First-principles data

Al(Me-amd)I2 adsorbed on Al-terminated θ-CuAl2(001) (Me-amd: N,N'-dimethylacetamidinate) was studied in detailed balance with unit sticking on optB88-vdW//rev-vdW-DF2 (remark: the same calculation in rev-vdW-DF2 missed its lab check on binding energies), where its log10 of the desorption rate constant in s⁻¹ (200 °C) equals -0.9.